CuSc17Ir6O36 (copper scandium iridium oxide) [P1, no. 1] by DFT-r2SCAN → crystal density 6.06 g/cm3, energy relative to competing phases 83 meV/atom, E_coh 6.52 eV atom⁻¹
Bi12SnO20 (bismuth tin oxide) [I23, no. 197], Fe_{Sn} by the study of a defect in HSE06 (with r²SCAN's lattice and size correction) → donor ionisation energy EC − ED calculated with HSE06 2.78 eV, defect acceptor ionization energy EA − EV calculated with HSE06 0.84 eV, HSE06 energy separation between the deepest defect level and the nearest band edge 0.84 eV
S12A7 [I-4, no. 82], Zn_{Al} by the study of a defect in DD-RSH-CAM (in r²SCAN's lattice) → donor ionisation energy EC − ED calculated with DD-RSH-CAM 3.88 eV, defect acceptor ionization energy EA − EV from DD-RSH-CAM 2.94 eV, distance of the deepest charge transition level from the closer band edge, calculated with DD-RSH-CAM 2.14 eV
La4Sb3S [R-3m, no. 166] by DFT-r2SCAN → crystal density 6.05 g/cm3, energy relative to competing phases 27 meV/atom, E_coh 5.02 eV atom⁻¹, density of states at the Fermi energy 0.30 per eV per atom
intermetallic CaAl5 [P6/mmm, no. 191] by r²SCAN, from the Fermi surface → average plasma frequency ωp 6.59 eV
In2GeTe4 [I-4, no. 82], nonmagnetic calculation by HSEsol → formation energy per atom -0.2 eV atom⁻¹
SiSeS [P21/c], interstitial Na by r²SCAN+rVV10, against HSE06's band edges → donor ionization energy 0.94 eV, depth of the defect's deepest level from the nearer band edge 0.94 eV
CsIOF4 [Pnma, no. 62] by DFT-r2SCAN → magnetization M 0.0 μB/atom
Zn2SiS4 [I-42m, no. 121] by DFT-HSE06 → V/N 21 Å³ per atom
Sr7Mg16TiO24 [Fmm2] by DFT-r2SCAN (remark: the magnetic order is undecided) → largest atom-resolved magnetic moment 1.39 Bohr magnetons, net magnetization 0.04 T, energy gain of the FM state over the most stable alternative spin configuration 0.0 meV per magnetic atom
L12 Cu3Ag [Pm-3m], (110) surface by RPBE → WF 4.3 eV
intermetallic LaSm3 (0001) surface [P63/mmc, no. 194] by DFT-r2SCAN → WF 3.3 eV